Relaxed structures from a DFT study of one V atom on free-standing monolayer 1H-MoSe2 with O in place of one Se of the upper face

They can include metastable forms and reference structures, such as a clean host or a free molecule. Learned potentials proposed many of the starting structures, and made any amorphous part.

A slab (Mo27OSe53V, net moment 3 μB), relaxed in r2SCAN+rVV10:
82
Lattice="14.8664 8.5831 0 -14.8664 8.5831 0 0 0 17" pbc="T T F"
Se -0.001 16.762 5.737
V -0.001 0.842 7.532
Se -1.626 2.8 7.845
Se 1.624 2.8 7.845
Se -9.925 5.734 7.915
Se -6.615 5.725 7.92
Se -3.308 5.701 7.912
Se -0.001 5.716 7.891
Se 3.305 5.701 7.912
Se 6.613 5.725 7.92
Se 9.923 5.734 7.915
Se -11.618 8.589 7.917
Se -8.284 8.589 7.928
Se -4.958 8.591 7.918
Se -1.655 8.591 7.905
Se 1.653 8.591 7.905
Se 4.956 8.591 7.918
Se 8.282 8.589 7.928
Se 11.616 8.589 7.917
Se -9.906 11.429 7.916
Se -6.606 11.448 7.921
Se 6.604 11.448 7.922
Se 9.903 11.429 7.917
Se -3.289 11.476 7.911
Se -0.001 11.473 7.897
Se 3.287 11.476 7.911
Se -1.61 14.392 7.889
Se 1.608 14.392 7.889
Mo -0.001 3.787 9.537
Mo -0.001 15.513 9.479
Mo -6.603 3.815 9.577
Mo -3.29 3.768 9.559
Mo 3.288 3.768 9.559
Mo 6.601 3.815 9.577
Mo -11.591 6.702 9.563
Mo -8.271 6.68 9.579
Mo -4.953 6.672 9.569
Mo -1.648 6.664 9.553
Mo 1.646 6.664 9.553
Mo 4.951 6.672 9.569
Mo 8.269 6.68 9.579
Mo 11.589 6.702 9.563
Mo -13.316 9.448 9.584
Mo 13.313 9.449 9.584
Mo -9.947 9.539 9.588
Mo -6.615 9.54 9.577
Mo 6.613 9.54 9.577
Mo 9.945 9.539 9.588
Mo -3.297 9.555 9.565
Mo -0.001 9.553 9.558
Mo 3.295 9.555 9.565
Mo -4.947 12.412 9.571
Mo 4.945 12.412 9.571
Mo -1.626 12.451 9.557
Mo 1.624 12.451 9.557
O -0.001 0.026 10.632
Se -1.606 2.808 11.22
Se 1.604 2.807 11.22
Se -4.935 2.862 11.233
Se 4.933 2.862 11.233
Se -6.607 5.727 11.231
Se -3.293 5.691 11.21
Se -0.001 5.695 11.2
Se 3.291 5.69 11.21
Se 6.605 5.727 11.231
Se -8.276 8.588 11.235
Se -4.947 8.588 11.224
Se -1.648 8.583 11.212
Se 1.646 8.583 11.212
Se 4.945 8.588 11.224
Se 8.274 8.588 11.235
Se -6.603 11.451 11.231
Se -3.275 11.479 11.218
Se -0.001 11.476 11.214
Se 3.273 11.479 11.218
Se 6.6 11.451 11.231
Se -4.93 14.316 11.227
Se 4.928 14.316 11.227
Se -1.563 14.418 11.184
Se 1.561 14.418 11.184
Se -11.618 8.565 11.263
Se 11.616 8.565 11.263

A slab (Mo27OSe53V, net moment 3 μB), relaxed in r2SCAN+rVV10:
82
Lattice="14.8664 8.5831 0 -14.8664 8.5831 0 0 0 17" pbc="T T F"
Se -0.096 0.391 6.273
Se -1.765 3.075 6.626
Se 11.441 8.632 6.64
Se -1.733 14.185 6.635
Se 1.672 2.937 6.706
Se -5.036 2.913 6.768
Se 3.302 5.709 6.837
Se 6.586 5.666 6.847
Se 9.872 5.698 6.784
Se -3.368 5.83 6.791
Se -0.022 5.816 6.768
Se 8.2 8.555 6.8
Se -6.651 5.754 6.877
Se 4.948 8.548 6.854
Se -8.337 8.571 6.943
Se -5.007 8.63 6.883
Se -1.673 8.645 6.863
Se 1.652 8.599 6.873
Se -9.939 11.359 6.885
Se -6.632 11.426 6.889
Se -3.3 11.437 6.863
Se 6.566 11.431 6.891
Se 0.075 11.453 6.939
Se -11.649 8.425 6.997
Se 3.3 11.442 6.973
Se 4.932 14.255 6.968
Se 1.495 14.385 7.475
V -0.528 15.878 7.862
Mo -1.746 1.131 8.173
Mo 1.396 1.054 8.329
Mo 11.564 6.739 8.337
Mo -3.354 3.887 8.399
Mo -0.054 3.858 8.35
Mo 9.884 9.557 8.393
Mo 3.257 3.783 8.479
Mo 4.956 6.634 8.506
Mo -4.976 6.711 8.514
Mo -1.686 6.702 8.464
Mo 1.634 6.663 8.482
Mo 8.257 6.655 8.473
Mo 6.61 9.493 8.509
Mo -3.337 9.563 8.539
Mo -8.293 12.371 8.534
Mo -4.946 12.421 8.506
Mo -1.625 12.356 8.514
Mo 8.25 12.398 8.502
Mo -8.258 6.652 8.594
Mo -10.013 9.497 8.58
Mo -6.65 9.541 8.567
Mo -0.008 9.522 8.553
Mo 3.336 9.47 8.551
Mo 4.992 12.351 8.631
Mo 1.698 12.221 8.748
Mo 3.489 15.098 8.813
O -0.235 0.22 9.25
Mo 0.953 15.739 9.598
Se -1.692 2.869 9.987
Se 11.632 8.656 9.961
Se -1.387 14.521 9.954
Se 1.503 2.849 10.062
Se -4.93 2.852 10.089
Se -3.312 5.725 10.126
Se -0.044 5.694 10.089
Se 3.27 5.681 10.144
Se 9.999 5.791 10.095
Se 8.312 8.565 10.118
Se 4.879 2.848 10.187
Se -6.556 5.703 10.195
Se 6.621 5.706 10.165
Se 1.644 8.519 10.184
Se 4.994 8.503 10.186
Se -11.872 8.584 10.242
Se -8.318 8.59 10.232
Se -4.977 8.597 10.203
Se -1.685 8.558 10.173
Se 6.685 11.366 10.205
Se -6.607 11.476 10.188
Se -3.303 11.494 10.189
Se 3.41 11.252 10.304
Se -0.075 11.372 10.275
Se -9.701 5.615 10.381
Se 2.065 13.894 10.727

A slab (Mo27OSe53V, net moment 3 μB), relaxed in r2SCAN+rVV10:
82
Lattice="14.8664 8.5831 0 -14.8664 8.5831 0 0 0 17" pbc="T T F"
V -1.722 0.994 6.074
Se -14.734 8.505 7.175
Se -1.657 2.979 7.441
Se 11.459 8.528 7.442
Se 1.69 2.857 7.515
Se -11.532 8.593 7.537
Se -1.629 14.273 7.515
Se 1.658 14.273 7.537
Se -4.985 2.877 7.554
Se -9.901 5.715 7.579
Se -6.612 5.733 7.603
Se -3.318 5.745 7.584
Se 3.314 5.723 7.596
Se 6.605 5.719 7.603
Se 0.018 5.756 7.564
Se -8.253 8.584 7.602
Se -4.957 8.588 7.614
Se -1.651 8.586 7.603
Se 1.661 8.587 7.607
Se 4.95 8.581 7.614
Se 8.232 8.583 7.584
Se -9.89 11.446 7.585
Se -6.607 11.433 7.607
Se -3.3 11.433 7.596
Se 0.008 11.424 7.585
Se 3.305 11.438 7.602
Se 6.595 11.442 7.603
Se -4.976 14.271 7.564
Mo -1.532 0.885 9.014
Mo -13.301 9.483 9.102
Mo 0.003 15.359 9.102
Mo -6.61 3.816 9.247
Mo -3.323 3.802 9.206
Mo 0.032 3.801 9.169
Mo 3.304 3.79 9.225
Mo -11.58 6.685 9.197
Mo -1.646 6.663 9.241
Mo 8.273 6.676 9.241
Mo -9.925 9.541 9.239
Mo 9.912 9.559 9.206
Mo -1.63 12.409 9.225
Mo 1.641 12.407 9.239
Mo -3.276 15.236 9.169
Mo -8.271 6.678 9.257
Mo -4.955 6.676 9.263
Mo 1.656 6.669 9.252
Mo 4.957 6.67 9.266
Mo -6.612 9.535 9.271
Mo -3.298 9.538 9.266
Mo 0.003 9.534 9.261
Mo 3.303 9.541 9.271
Mo 6.607 9.535 9.263
Mo -8.256 12.395 9.261
Mo -4.949 12.397 9.252
Mo 4.947 12.406 9.257
O -0.009 0.004 10.063
Se -1.605 2.734 10.755
Se 1.608 2.763 10.826
Se -11.671 8.595 10.839
Se 11.697 8.605 10.755
Se -1.589 14.391 10.827
Se 1.587 14.392 10.839
Se -4.935 2.849 10.884
Se 4.939 2.852 10.905
Se -9.952 5.745 10.896
Se -6.614 5.719 10.914
Se -3.289 5.682 10.895
Se 0.003 5.667 10.88
Se 3.295 5.687 10.906
Se 6.625 5.725 10.914
Se -8.289 8.585 10.916
Se -4.952 8.581 10.926
Se -1.646 8.565 10.914
Se 1.65 8.572 10.921
Se 4.959 8.58 10.926
Se 8.3 8.59 10.895
Se -6.599 11.45 10.921
Se -3.278 11.468 10.906
Se -0.001 11.462 10.905
Se 3.287 11.468 10.916
Se 6.606 11.451 10.914
Se -4.907 14.33 10.88

A slab (Mo27OSe53V, net moment 3 μB), relaxed in r2SCAN+rVV10:
82
Lattice="14.8664 8.5831 0 -14.8664 8.5831 0 0 0 17" pbc="T T F"
Se -1.625 2.912 6.54
Se 11.499 8.544 6.524
Se -1.709 14.255 6.524
Se 1.718 14.288 6.539
Se -9.91 5.723 6.614
Se -6.614 5.715 6.606
Se -3.308 5.726 6.592
Se 0.01 5.708 6.614
Se 3.294 5.692 6.63
Se 6.596 5.704 6.617
Se -14.853 8.582 6.637
Se -8.282 8.576 6.63
Se -4.967 8.573 6.607
Se -1.657 8.571 6.598
Se 1.65 8.566 6.606
Se 4.95 8.563 6.607
Se 8.247 8.576 6.602
Se -9.925 11.426 6.64
Se -6.621 11.429 6.617
Se -3.308 11.423 6.602
Se -0.006 11.431 6.589
Se 3.313 11.424 6.592
Se 6.603 11.431 6.598
Se 9.905 11.431 6.589
Se -4.976 14.284 6.6
Se 1.65 2.765 6.718
Se -11.639 8.615 6.718
Mo 13.111 9.543 8.128
Mo -0.038 15.152 8.128
Mo -3.303 3.808 8.232
Mo 9.919 9.522 8.245
Mo -1.652 12.398 8.245
Mo 1.655 12.388 8.231
Mo -3.307 15.247 8.234
Mo -0.006 3.814 8.282
Mo 3.312 3.807 8.313
Mo -8.259 6.66 8.277
Mo -4.957 6.664 8.262
Mo -1.654 6.668 8.258
Mo 1.647 6.669 8.277
Mo 4.951 6.666 8.276
Mo 8.254 6.668 8.263
Mo -9.905 9.533 8.313
Mo -6.61 9.524 8.276
Mo -3.307 9.522 8.262
Mo -0.006 9.528 8.254
Mo 3.301 9.527 8.262
Mo 6.601 9.527 8.262
Mo -8.263 12.386 8.285
Mo -4.956 12.383 8.263
Mo 4.956 12.385 8.258
Mo 8.256 12.382 8.254
Mo 3.309 15.239 8.282
Mo -13.302 9.477 8.467
Se -1.659 2.801 9.875
Se -6.601 5.7 9.922
Se -3.302 5.698 9.91
Se -0.013 5.724 9.933
Se 3.301 5.734 9.946
Se 6.61 5.72 9.932
Se -8.242 8.561 9.946
Se -4.952 8.566 9.925
Se -1.653 8.574 9.917
Se 1.644 8.585 9.921
Se 4.951 8.58 9.925
Se 8.263 8.582 9.912
Se -6.599 11.433 9.932
Se -3.295 11.434 9.912
Se 0.005 11.441 9.897
Se 3.292 11.443 9.91
Se 6.607 11.433 9.917
Se 9.919 11.436 9.897
Se -4.952 14.297 9.906
Se 1.605 14.315 9.875
Se 4.959 14.278 9.933
Se 1.645 2.913 9.974
Se -11.512 8.536 9.974
Se 11.583 8.55 9.952
Se -9.901 11.44 9.967
Se -1.662 14.324 9.952
V -0.678 16.765 9.962
O -14.187 8.965 10.476

A slab (Mo27OSe53V, net moment 3 μB), relaxed in r2SCAN+rVV10:
82
Lattice="14.8664 8.5831 0 -14.8664 8.5831 0 0 0 17" pbc="T T F"
Se 1.932 14.111 6.635
Se -1.664 3.126 6.724
Se -0.012 17.13 6.735
Se -4.943 2.867 6.905
Se 1.642 2.856 6.906
Se -9.817 5.696 6.883
Se -6.582 5.732 6.914
Se 3.305 5.701 6.923
Se -3.323 5.81 6.904
Se 0.022 5.817 6.882
Se 5.001 8.53 6.92
Se -11.622 8.597 6.913
Se -8.288 8.582 6.935
Se -4.98 8.616 6.933
Se -1.664 8.623 6.912
Se 1.682 8.585 6.901
Se 8.285 8.551 6.938
Se 3.41 11.346 6.869
Se -9.932 11.421 6.941
Se 0.018 11.42 6.882
Se 6.663 11.409 6.912
Se -3.322 11.453 6.937
Se -5.088 14.226 6.86
Se -1.704 14.293 6.919
Se 6.578 5.685 6.951
Se 11.61 8.594 6.955
Se -6.645 11.416 6.954
Mo -1.559 1.404 8.449
Mo 0.419 14.904 8.351
Mo 1.499 0.926 8.524
Mo -3.291 3.888 8.538
Mo -0.015 3.909 8.519
Mo 1.758 12.316 8.496
Mo 5.006 12.364 8.547
Mo 3.343 15.197 8.496
V -1.478 16.247 8.532
Mo -6.574 3.821 8.57
Mo 3.276 3.796 8.582
Mo 4.943 6.645 8.597
Mo 8.234 6.634 8.611
Mo -8.232 6.666 8.575
Mo -4.962 6.713 8.583
Mo -1.645 6.722 8.56
Mo 1.667 6.697 8.568
Mo -9.968 9.509 8.586
Mo -6.642 9.523 8.606
Mo 0.024 9.542 8.556
Mo 3.356 9.494 8.564
Mo 6.638 9.505 8.584
Mo -3.317 9.557 8.589
Mo 9.919 9.563 8.576
Mo -8.292 12.367 8.613
Mo -4.997 12.386 8.61
Mo -1.621 12.377 8.559
Mo -3.585 15.088 8.601
O -0.199 0.282 9.523
Se 1.574 2.824 10.197
Se -4.917 2.881 10.22
Se -6.591 5.722 10.24
Se 3.277 5.699 10.246
Se -3.3 5.774 10.222
Se 0.012 5.774 10.216
Se -11.714 8.538 10.178
Se -8.312 8.559 10.25
Se -1.637 8.613 10.226
Se 1.674 8.594 10.225
Se 4.982 8.557 10.247
Se 8.294 8.58 10.245
Se 11.676 8.617 10.158
Se 0.06 11.449 10.193
Se 3.366 11.397 10.204
Se 6.643 11.433 10.223
Se -3.276 11.466 10.24
Se 1.79 14.2 10.223
Se 4.98 14.284 10.198
Se -1.564 14.377 10.165
Se -1.635 3.03 10.272
Se 6.567 5.694 10.268
Se -4.965 8.601 10.257
Se -9.965 11.405 10.253
Se -6.642 11.409 10.271
Se -5.068 14.234 10.365
